r2SCAN gives SrPdAl (Pnma) a nearest neighbours (Pd–Al) of 2.58 Å and a nearest neighbours (Sr–Pd) of 3.12 Å.